Crystal; Symmetry; Method; Remark; Result
CuGd2RbSeS3; Cmcm; r²SCAN; -; mean spins with what they induce (Gd) 7 μB
ScRu2IrC; P4/mmm; r²SCAN; -; mean interband ε2 from 800 to 2500 nm 15
RuCoLaGe2; I-4m2; r²SCAN; -; "reflectance (450 nm) 42 %; reflectance (550 nm) 47 %; reflectance (633 nm) 45 %; reflectance (650 nm) 46 %"
Pu3NiCs2O12; P-1; r²SCAN+U; -; net magnetic moment 0.33 μB per atom
BaCu2(AsO4)2; P-1; r²SCAN; -; "hole mass (at 8° from a) 25 m_e; hole mass (at 11° from c) 39 m_e"
PuCe2Cs3Te6; C2/m; r²SCAN+rVV10 shifted to the HSE06 gap; -; "calculated onset above band gap 0.33 eV; onset of direct absorption at 10 per μm 3.50 eV; direct absorption at 589 nm 0.00 per μm; efficiency of an ideal solar cell 0.5 μm thick by direct absorption 5.4 %"
RhNb2Ta2; I4/mmm; r²SCAN; -; "states at the Fermi level per eV per atom of its element (Ta 5d) 0.51; states at the Fermi level per eV per atom of its element (Nb 4d) 0.57; states at the Fermi level per eV per atom of its element (Rh 4d) 0.42"
Sr2Au4Zn3Ga; P-4m2; r²SCAN; -; "quadrupole coupling size (Ga) 1.73 MHz; highest NQR line (Ga) 0.863 MHz"
Mg2Pd2Sn; P4/mbm; r²SCAN; -; "plasma frequency 5.66 eV; rms Fermi velocity 8.47 ×10⁵ m/s; resistivity times mean free path 13.8 ×10⁻¹⁶ Ω m²; lowest plasma frequency 5.50 eV; highest plasma frequency 5.97 eV; resistivity times mean free path along best axis 12.4 ×10⁻¹⁶ Ω m²"
Ni15HfSi4; P4/mmm; r²SCAN; -; "reflectance (450 nm) 55 %; reflectance (550 nm) 65 %; reflectance (633 nm) 67 %; reflectance (650 nm) 67 %"
La2Ir2Cu; Immm; r²SCAN; metallic, and in good metals electrons carry most of the heat; "electronic thermal conductivity by Wiedemann Franz at 300 K 17 W/(m K); bulk over shear modulus 4.74; longitudinal sound speed 3.56 km/s; transverse sound speed 1.44 km/s; mean sound speed 1.64 km/s; Debye temperature 175 K; minimum lattice thermal conductivity 0.47 W/(m K)"
Ru2CaBaSi2; P4mm; r²SCAN; -; "wavelength (dip in reflectance) 670 nm; reflectance (dip in reflectance) 35 %"